crystal	symmetry	functional	remark	result
P-1 Ca2V2O7(101)/Pca2_1 HfO2(100), lattice match 2	-	r2SCAN+rVV10 with HSE06 band edges	-	valence offset (film less substrate) 0.132 eV; conduction offset (film less substrate) -1.40 eV
monolayer W0.5Mo0.5Te2 stacked on monolayer WSe2	-	r2SCAN+rVV10	-	binding energy 17.4 meV/Å²; spacing 3.73 Å; interface dipole -0.0469 eV
Pnma Sr3SiO(100)/Fd-3m Ge(110)	-	r2SCAN+rVV10 with HSE06 band edges	-	valence offset (film less substrate) 0.0712 eV; conduction offset (film less substrate) 0.0834 eV
Fm-3m SrO(100)/R-3m KLaO2(10-14)	-	r2SCAN+rVV10 with HSE06 band edges	-	valence offset (film less substrate) -0.0747 eV; conduction offset (film less substrate) -0.430 eV
interface of AlP0.625As0.375 with GaAs grown on GaAs(001)	-	HSE06 + SOC	-	electron barrier from the first layer into the second 0.188 eV; hole barrier from the first layer into the second -0.779 eV; computed first layer's gap 1.90 eV; computed second layer's gap 1.30 eV
R-3m AgScO2(01-12) with an I4/mmm MoSi2(001) overlayer	-	r2SCAN+rVV10	-	shortest distance across 1.70 Å; interface dipole 1.26 eV
ScZr6N8	Fm-3m, cubic	r²SCAN	-	density 6.25 g/cm³; energy above competing phases 28 meV/atom; cohesive energy 7.00 eV/atom; states at Fermi level 0.16 per eV per atom
Immm LiC(011)/I4_1/a CaMoO4(001)	-	r2SCAN+rVV10 with HSE06 band edges	-	valence offset (film less substrate) 1.79 eV; conduction offset (film less substrate) 1.61 eV
La0.9Al0.1O1.5 deposited on 4H-SiC	-	r²SCAN	a learned potential made the glass	insulator density 5.83 g/cm³; insulator's optical permittivity 4.05
F-43m ZnSe(100) on Immm K2PtS2(011)	-	r2SCAN+rVV10 with HSE06 band edges	-	valence offset (film less substrate) 0.322 eV; conduction offset (film less substrate) 0.259 eV
CaAs2P	P-1, triclinic	HSE06 with spin-orbit coupling where it matters, averaged at 300 K	-	mean hole mass in HSE06 0.34 mₑ
Fm-3m Xe(110)/Pn-3m Cu2O(110)	-	r2SCAN+rVV10 with HSE06 band edges	-	valence offset (film less substrate) -4.28 eV; conduction offset (film less substrate) 0.737 eV
F-43m CdTe(111)B with a P6_3/mmc Sc2O2S(0001) overlayer	-	r2SCAN+rVV10	-	work of separation 0.420 J/m²; shortest distance across 2.21 Å; interface dipole -0.393 eV
Fd-3m MgSc2S4(110)/Fd-3m Si(110)	-	r2SCAN+rVV10 with HSE06 band edges	-	valence offset (film less substrate) -1.87 eV; conduction offset (film less substrate) -0.377 eV
P6_3/mmc MgMoN2(10-12)/Fd-3m Ge(100)	-	r2SCAN+rVV10 with HSE06 band edges	-	valence offset (film less substrate) 0.0704 eV; conduction offset (film less substrate) 0.679 eV
R-3m KHoS2(10-14) on Pm-3m SrTiO3(110)	-	r2SCAN+rVV10 with HSE06 band edges	4f levels left out	valence offset (film less substrate) 1.98 eV; conduction offset (film less substrate) 1.82 eV